Calculated properties

Within ωB97X-D3(BJ), the gas-phase protonolysis TS for WBr5 + PH3 → W(PH2)Br4 + HBr (on the S = 1/2 spin surface) is found to have a W-Br distance (breaking bond) of 2.78 Å, a W-Br Mayer bond order (breaking bond) of 0.49, a H-P distance (breaking bond) of 1.92 Å, a H-P Mayer bond order (breaking bond) of 0.26, a W-P distance (forming bond) of 2.53 Å and a W-P Mayer bond order (forming bond) of 0.91.